Calculated properties

Crystal & System & Theory & Remark & Net spin on all the As atoms [electrons] & Net spin on all the Pt atoms [electrons] & Net spin on all the Si atoms [electrons] \\
\hline
Si & defect pair of As at a substitutional site and Pt at a substitutional site (AsSi–PtSi), charge -1, spin 1, about C3v symmetry & r2SCAN on HSE06 geometries & the ground state is unsure; sensitive to the k-mesh & 0.02 & 0.43 & 1.55 \\